Calculations on the (1 1 0) surface plane of tetragonal HfTiMoCu (P4mm) (slab thickness = 4.6 Å) with r2SCAN yield an E<sub>surf</sub> of 2.0 J/m^2.
With PBEsol, we obtain for monoclinic GdS<sub>2</sub> (P2<sub>1</sub>/c) a calculated energy of the lowest unoccupied state relative to the highest occupied state of 0.000 eV.
Calculations on the (1 1 0) surface plane of orthorhombic Ga<sub>2</sub>AsSb (Pmn2<sub>1</sub>) (slab thickness = 8.1 Å) with PBEsol yield an E<sub>surf</sub> of 0.7 J/m^2.
With HSE06, we obtain for the (100) surface of ZrNb2N (P4/nmm) (6.6 Å film) a calculated energy gap of 0.0 eV.
Calculations on cubic SrPdSi (P2<sub>1</sub>3) with r2SCAN yield a density of states within about 0.4 eV of the Fermi energy of 0.278 states/eV per atom.
Calculations on N-site P (PN) in antiperovskite Ni<sub>3</sub>InN (doped with 14.3% phosphorus) with r2SCAN yield a density of states within about 0.4 eV of the Fermi energy of 0.413 states/eV per atom.
Calculations on an ultrathin sheet of monoclinic As<sub>2</sub>O<sub>3</sub> (C2) (3-layer-thick film) with HSE06+D3 yield an energy of cleavage of 0.2 J/m^2.
With PBEsol, we obtain for the (0 1 0) surface plane of monoclinic La<sub>6</sub>NSe<sub>3</sub>S<sub>2</sub> (C2/m) (slab thickness = 12.3 Å) an E<sub>surf</sub> of 1.0 J/m^2.
Calculations on hexagonal MnCoGe (P6<sub>3</sub>/mmc) with PBEsol yield a magnetic moment of 0.9 μB per atom. Experimentally, it has a saturation moment per atom of 0.92 μB (Ni2In type).
With r2SCAN, we obtain for a (100) film of BaAgSb (about 7 Å thick (on the ordered crystal's own axes)) a calculated energy gap of 0.0 eV.
With LDA, we obtain for orthorhombic Ti<sub>6</sub>CuAl<sub>5</sub> (Cmmm) a density of states within about 0.4 eV of the Fermi energy of 0.933 states/eV per atom.
Calculations on the (1 0 0) surface plane of orthorhombic CdHg<sub>4</sub>STe<sub>4</sub> (Imm2) (slab thickness = 6.8 Å) with PBEsol yield a calculated energy gap of 0.9 eV.
Calculations on Ge-site Sb (SbGe) in monoclinic Na<sub>2</sub>In<sub>2</sub>GeSe<sub>6</sub> (Cc) (substitution level 1/4) with MACE-MPA-0+D3(BJ) (machine-learned potential) yield a substitution energy E<sub>sub</sub> of 0.9 eV.
Calculations on Ba2Ag4BiAs3 (P-4m2) with LDA (remark: doubtful) yield a density of states within about 0.4 eV of the Fermi energy of 0.287 states/eV per atom.
With PET-OMat-S (machine-learned potential), we obtain for monoclinic V<sub>2</sub>NiSi<sub>2</sub> (C2/m) (remark: without LO-TO splitting) a highest-frequency Γ mode without LO–TO splitting of 490 cm⁻¹.
With r2SCAN, we obtain for monoclinic TiAl<sub>3</sub> (C2/m) a lattice constant a of 5.035 Å, a b-axis length of 2.909 Å and a lattice constant c of 9.114 Å.
Calculations on a neutral H interstitial defect (H<sub>i</sub>) in triclinic ScZr<sub>4</sub>N (P-1) (36 atoms/cell) with HSE12s yield a density of states within about 0.4 eV of the Fermi energy of 0.650 states/eV per atom.
Calculations on the (1 0 1) surface plane of tetragonal Sc<sub>5</sub>PdGa<sub>4</sub> (P4/mmm) (slab thickness = 13.0 Å) with HSE06 (remark: doubtful: it includes the strain energy of another functional's geometry) yield an E<sub>surf</sub> of 1.5 J/m^2.
With HSE06, we obtain for a neutral missing W atom (VW) in monoclinic SrW<sub>2</sub>O<sub>6</sub> (C2/m) (27 atoms/cell) an average outward relaxation of the first-neighbor shell around the defect of 0.143 Å and a largest atomic shift in the host crystal of 0.421 Å.
Calculations on the (110) surface of MgScZrIr (F-43m) (9.4 Å film) with r2SCAN+D3(BJ)-ATM yield a calculated energy gap of 0.0 eV.
With r2SCAN, we obtain for the (11-20) surface plane of rhombohedral CoPt<sub>2</sub>Ni<sub>4</sub> (R3m) (slab thickness = 5.2 Å) a calculated energy gap of 0.0 eV.
With r2SCAN, we obtain for vanadium-site Rh (Rh<sub>V</sub>) in A15 V<sub>3</sub>Ge (Pm-3n) (substitution level 1/24) a lattice constant a of 4.732 Å, an average nearest-neighbor distance at the 14-coordinate dopant site of 2.770 Å and a volume change per atom of -0.233 %.
Calculations on hexagonal Sc<sub>4</sub>InAl (P-6m2) with MACE-MPA-0 (machine-learned potential) yield an enthalpy of formation of -0.4 eV/atom.
With PBEsol+DMFT, we obtain for the (1 0 0) surface plane of monoclinic CoPt<sub>3</sub>Ni<sub>2</sub> (C2/m) (slab thickness = 12.9 Å) a largest long-lived d-shell local moment in the paramagnetic state of 1.462 Bohr magnetons, a largest instantaneous d-shell magnetic moment of 1.867 Bohr magnetons and a m*/m<sub>band</sub> of 2.581.
Calculations on the (1 0 0) surface plane of orthorhombic ZrMoSi (Pnma) (slab thickness = 6.9 Å) with HISS yield a calculated energy gap of 0.0 eV.
With r2SCAN+rVV10, we obtain for tetragonal LaYMo<sub>2</sub>O<sub>8</sub> (I-4m2) a density of states within about 0.4 eV of the Fermi energy of 0.306 states/eV per atom, a spin polarization near E<sub>F</sub> of 95.03 % and a max. atomic spin moment m<sub>s</sub> of 0.530 Bohr magnetons.
With PBEsol, we obtain for Br-site S (SBr) in a sheet of RhBr<sub>3</sub> (substitution level 1/24) an ionisation energy of 5.9 eV.
Calculations on an ultrathin sheet of In<sub>2</sub>AlGaS<sub>3</sub>Se with PBEsol yield an enthalpy of formation of -0.6 eV/atom.
With mBEEF, we obtain for the (0 1 0) surface plane of orthorhombic Sc<sub>6</sub>Ir<sub>5</sub>Pt (Cmmm) (slab thickness = 13.3 Å) a density of states within about 0.2 eV of the Fermi energy of 0.642 states/eV per atom.
Calculations on the (110) surface of V10Co (C2/m) (7.7 Å film) with r2SCAN+rVV10 yield an E<sub>surf</sub> of 3.3 J/m^2.
Calculations on a neutral missing Pd atom (VPd) (10-fold site) in tetragonal Pd<sub>7</sub>InBi<sub>2</sub>Te<sub>2</sub> (I4/mmm) (24-atom supercell, elemental reference states) with BEEF-vdW (remark: doubtful: it includes the strain energy of another functional's geometry) yield a formation enthalpy of 0.7 eV.
With HSE06, we obtain for the (0 1 0) surface plane of monoclinic ZnAl<sub>3</sub> (C2/m) (slab thickness = 8.4 Å) a calculated energy gap of 0.0 eV.